First-principles data

Compound & Symmetry & System & Theory & Remark & Result \\
\hline
uncovered amorphous HfO$_2$ surface & - & reaction Hf* + HCOOH(g) → Hf(HCOO)* + H* (on O) at a top Hf atom (originally bonded to 5 O), 1.19 nm² cell & HSE06-D3(BJ)//r2SCAN+rVV10 & not checked against measurements; one patch of a glass that a learned potential made & ligand-uptake reaction energy -2.79 eV \\
F at the asymmetric 52.2° grain boundary (3 -4 0)/(2 -11 10) (Σ75) in CsCl-type NiAl & - & lowest arrangement found, 3.25 solute atoms per nm² & PBEsol + Landauer transport & the same calculation in r2SCAN missed its lab check on pure metals' clean boundaries; the solute changed the boundary's structure; a lower structure may exist; may not be converged & ΔRA relative to the clean boundary 0.215 fΩ m²; resistance–area product (RA) 0.903 fΩ m²; mean probability of electron backscattering into the (3 $\bar{4}$ 0) grain for incidence from that grain 48.1 %; mean probability of electron backscattering into the (2 $\bar{1}$1 10) grain for incidence from that grain 48.5 %; Landauer G/A 0.5346 ×10¹⁵ S/m² \\
aqueous conversion of [TaO(C6H4NO2)(OH)2(H2O)] (octahedral, singlet, ligand bound by 1 carboxyl O and 1 ring N) to [Ta(C6H4NO2)(OH)4] (octahedral, singlet, ligand bound by 1 carboxyl O and 1 ring N) & - & balanced by liquid water; ligand, in any protonation state: picolinate & ωB97M-V/SMD//B3LYP-D4 with 12 explicit outer waters and a learned potential's vibrations & not checked against measurements; unsure by about 10 kJ/mol & standard Gibbs energy difference (products − reactants) at 25 °C 12.0 kJ mol⁻¹ \\
polar orthorhombic (Pca21) HfO2 with Pr on 12.5% of the cation sites and compensating vacancies on 3.12% of the O sites & - & stress-free, one quasi-random Hf28Pr4O62 cell & r2SCAN+rVV10 & not checked against measurements; the polar phase is strongly distorted & B$_H$ 202 GPa; Hill shear modulus, G$_H$ 92 GPa \\
MoCl$_4$ on Mo(110) with 10.7 preadsorbed NH per nm² & - & 1.12 nm² cell & optB88-vdW//rev-vdW-DF2 & the same calculation in rev-vdW-DF2 missed its lab check on clean surfaces; the layer rearranges into a higher form than its reference, and a lower one may exist; an adsorbed state may be short-lived; it may split as it lands & adsorption energy difference from the bare surface (positive if weaker) 3.25 eV \\
gaseous GeH2(OMe) & - & name: dihydrido(methoxo)germanium & ωB97X-D3(BJ) & - & highest net Hirshfeld spin carried by any one H atom bonded only to the central Ge 0.08; methoxido ligand spin population from Hirshfeld analysis 0.13 \\
vacant O site in a stack of non-crystalline Al$_2$O$_3$ between TiN(001) contacts with 5.2×10¹⁴ more O atoms per cm² & - & 3.9 Å from the electrode's outer plane at interface 1, in the amorphous Al2O3, at a site bonded to 3 Al, 8.6×10¹³ per cm² & HSE06 hybrid DFT & one site in one model & defect-induced gain in Bader electrons of the electrode 0.87; minimum Al-Al distance across the vacant site 3.21 angstrom \\
the gas-phase dissociative electron attachment e⁻ + AlF(OH)2 → Al(OH)2 + F⁻ & - & - & r2SCAN-D4//ωB97X-D3(BJ) & not checked against measurements & 0 K thermochemical threshold energy 3.30 eV \\
H-terminated Si(111) (one H per surface Si atom) & - & etch step (*Si)3SiH + CF3(g) → (*Si)3Si• + CHF3(g) (CF3• taking H), 1.15 nm² cell & rev-vdW-DF2//r2SCAN+rVV10 & not checked against measurements & initial-state adsorption energy E$_{ad}$ (negative for binding) -0.16 eV; reaction energy ΔE$_r$ (free reactants → free products) -1.20 eV; reaction energy from separated reactants to adsorbed products -1.35 eV; desorption energy of the gas-phase product 0.15 eV \\
Ge(100)-2×1 with the dangling bond of every dimer atom saturated by one H & - & etch step (*Ge)2(*GeH)GeH + CF2(g) → (*Ge)2GeH-CF2-*GeH (CF2 inserting into the Ge-Ge dimer bond), 1.28 nm² cell & r2SCAN+rVV10 & not checked against measurements & initial-state adsorption energy E$_{ad}$ (negative for binding) -0.20 eV; energy of the product state with respect to the non-interacting reactants -2.15 eV \\
GaN (gallium(III) nitride) & P6$_3$mc, #186 & periodically ordered alloy containing 1 In_Ga per 6 Ga lattice sites, wurtzite structure, neutral Ga5InN6 cell of symmetry P31m, in tension along [0001], other stresses relaxed & r2SCAN meta-GGA & - & transverse strain ε$_⊥$ orthogonal to [2$\bar{1}$$\bar{1}$0] and the load under an applied tensile strain of 1% -0.2 %; transverse strain ε$_⊥$ orthogonal to [2$\bar{1}$$\bar{1}$0] and the load under an applied tensile strain of 2.5% -0.5 %; transverse strain ε$_⊥$ orthogonal to [2$\bar{1}$$\bar{1}$0] and the load under an applied tensile strain of 5% -0.9 %; transverse strain ε$_⊥$ orthogonal to [2$\bar{1}$$\bar{1}$0] and the load under an applied tensile strain of 7.5% -1.2 %; transverse strain ε$_⊥$ orthogonal to [2$\bar{1}$$\bar{1}$0] and the load under an applied tensile strain of 10% -1.4 %; transverse strain ε$_⊥$ orthogonal to [2$\bar{1}$$\bar{1}$0] and the load under an applied tensile strain of 12.5% -1.5 % \\
Ru(C$_2$H$_5$)* + O* -> Ru(CH$_3$CH)* + OH* on Ru (10$\bar{1}$5) & - & - & harmonic transition-state theory on RPBE//rev-vdW-DF2 & - & log10 of the forward rate constant in s⁻¹ at 200 °C, per site at unit coverages -0.1; log10 of the forward rate constant in s⁻¹ at 300 °C, per site at unit coverages 2.2; log10 of the forward rate constant in s⁻¹ at 400 °C, per site at unit coverages 3.7; log10 of the reverse rate coefficient in s⁻¹ per surface site at 300 °C, for unit coverages of the reacting species 1.9 \\
H_O substitutional defect in the TiN(001)/m-HfO$_2$(010)/TiN(001) heterostructure & - & 9.9 Å from the electrode's outer plane at interface 1, in the monoclinic HfO2, at a site bonded to 3 Hf, 9.4×10¹³ per cm² & r2SCAN meta-GGA & one site in one model; not checked against measurements & formation energy with the electron reservoir at the electrode Fermi level and H$_2$ and O$_2$ molecules as the atomic reservoirs 5.85 eV \\
4H-silicon carbide & - & Er on the Si site, 4H polytype, quasi-cubic (k) Si site, charge -1 & DFT (PBEsol) & from a small supercell, whose images affect the defect strongly & on-site force constant of Er along the softest direction 19.9 eV/Å²; intermediate principal on-site spring constant k$_{mid}$ of erbium 23.0 eV/Å²; on-site force constant of Er along the stiffest direction 23.0 eV/Å² \\
Si$_2$H$_6$_ad on the Si termination of tetragonal MoSi$_2$(112) already bearing Mo adatoms at an areal density of 19.4 nm⁻² & - & 1.24 nm² cell & RPBE//rev-vdW-DF2 & the same calculation in rev-vdW-DF2 missed its lab check on clean surfaces; the surface itself rearranges; the layer rearranges into a lower form than its reference; an adsorbed state may be short-lived; it may split as it lands & adsorbate binding energy (negative = attractive) -2.70 eV \\
Cu (copper) & Fm$\bar{3}$m, #225 & N_i–S_Cu defect pair, 108-site supercell, 2.74 Å apart, sharing no host neighbours, N beside 5 Cu & r2SCAN meta-GGA & - & distance of the sulfur atom from its nominal lattice position 0.70 angstrom \\